Calculated properties

Compound & Symmetry & Case & Functional & Remark & Result \\
\hline
hexagonal intermetallic AgRu & P-6m2 & - & DFT-r2SCAN & - & N(E) within ~0.2 eV of EF 1.315 states/eV per atom; mean magnitude of the group velocity on the Fermi surface 3.563 10⁵ m/s \\
HfZr2CN2 & I4mm & Ti substituting for Hf, 1 in 5 & DFT-PBE & - & a-axis lattice constant 3.249 Å; c-axis length 13.85 Å; average distance from the impurity site to the 6 nearest atoms 2.284 Å; ΔV_atom/V_atom -0.878 % \\
orthorhombic sodium magnesium fluoride & Pnma & (001) surface, 10.7 Å thin film & DFT (LDA) & doubtful: it includes the strain energy of another functional's geometry & surface formation energy 0.94 J/m^2 \\
rhombohedral potassium rubidium tin oxide (KRbSn2O3) & R-3m & neutral vacancy on the Rb sublattice (V_Rb), 28-atom cell, μi = μi(pure element) & PBEsol+D3 & doubtful: it includes the strain energy of another functional's geometry & E_f 3.53 eV \\
L10 PtZn & - & (110) surface, 6.1 Å thin film & DFT-PBE & - & mean nearest-neighbour (NN) spacing 2.656 Å; film thickness (nucleus to nucleus) 4.259 Å; shortest interatomic distance 2.612 Å \\
orthorhombic zirconium nickel silicide (ZrNiSi2) & Pmn21 & - & DFT-PBEsol & - & a-axis lattice constant 3.846 Å; lattice parameter b 5.642 Å; c-axis length 5.184 Å; crystallographic density Dx 6.085 g/cc; mean nearest-neighbour (NN) spacing 2.442 Å; shortest interatomic distance 2.343 Å \\
orthorhombic strontium lanthanum silicide (SrLa3Si8) & C222 & - & DFT (LDA) & - & crystallographic density Dx 4.835 g/cc; mean nearest-neighbour (NN) spacing 2.581 Å; a-axis lattice constant 6.056 Å; lattice parameter b 13.65 Å; c-axis length 6.056 Å; average distance from Sr to its 12 nearest neighbors 3.204 Å \\
orthorhombic chromium arsenide & - & (010) surface, 3.6 Å thin film & DFT-PBE & - & surface formation energy 0.73 J/m^2 \\
zinc-blende AlAs & F-43m & (110) surface, 10.1 Å film & PBEsol+D3 & - & surface formation energy 1.01 J/m^2 \\
orthorhombic intermetallic MoPt2 & Immm & neutral vacancy on the Mo sublattice (V_Mo), cell size N_atoms = 27 & DFT-PBEsol & - & N(E) within ~0.4 eV of EF 0.673 states/eV per atom \\
rhombohedral ordered SrS0.25Se0.75 & R-3m & (10-10) surface, 5.0 Å thin film & DFT-PBEsol & - & mean nearest-neighbour (NN) spacing 2.895 Å; film thickness (nucleus to nucleus) 4.857 Å; shortest interatomic distance 2.823 Å \\
tetragonal intermetallic PtZnAl4 & I422 & (100) surface, 12.3 Å thin film & DFT (LDA) & doubtful & N(E) within ~0.2 eV of EF 0.427 states/eV per atom \\
SrSnS2 & P21/c & (010) surface, 5.8 Å film & DFT-PBEsol & - & IP 3.81 eV \\
orthorhombic CoPtGeSi & Pmn21 & - & DFT-r2SCAN & - & N(E) within ~0.2 eV of EF 0.181 states/eV per atom \\
monoclinic intermetallic AgPt3Au2 & C2 & (100) surface, 7.0 Å thin film & rev-vdW-DF2 & - & N(E) within ~0.2 eV of EF 0.857 states/eV per atom \\
trigonal scandium indium aluminum nitride (ScIn3Al2N6) & P3m1 & neutral Al on the In site (Al_In) (site 3 of 3), cell size N_atoms = 36 & DFT-PBE & - & mean radial shift ⟨Δr⟩ of the defect's first neighbours (negative if inward) -0.224 Å; maximum displacement of a host atom from its unrelaxed position 0.266 Å \\
rhombohedral MgCdTiSnO6 & R3 & - & MACE-MPA-0+D3(BJ) (machine-learned potential) & - & elastic stiffness c44 51.08 GPa; maximum phonon frequency at Γ (simulation cell) 645.8 cm^-1; alloy formation enthalpy from the R3 parent compounds Cd2TiSnO6 and Mg2TiSnO6 0.515 meV atom⁻¹ \\
B33 ZrNi & Cmcm & (001) surface, 12.2 Å thin film & DFT-PBE & - & surface formation energy 1.86 J/m^2 \\
PbSn3O4 & P4mm & sheet, 1 layer & PBE+D3(BJ) & - & mean nearest-neighbour (NN) spacing 2.244 Å; thickness t measured between outermost atomic centres 2.470 Å; a-axis lattice constant 5.458 Å \\
NaAgF2 & P4/mmm & - & PET-MAD-S 1.6 (machine-learned potential) & - & alloy formation enthalpy from the Fm-3m parent compounds AgF and NaF 41.34 meV atom⁻¹ \\
monoclinic PtP2SnSe6 & C2 & nanosheet, 2 layers thick & HSE06@PBE & - & E_vac − E_CBM 4.44 eV \\
Hf3Se5S & P31m & sheet, 1 layer & rev-vdW-DF2 & - & E_f -1.35 eV/atom \\
monoclinic ordered GaP0.5As0.5 & Cm & - & SCAN & - & atomic volume 21.4 Å^3/atom \\
WP & - & (100) film, about 8 Å thick, with Sb for the outermost P & DFT-PBEsol & - & N(E) within ~0.2 eV of EF 0.642 states/eV per atom \\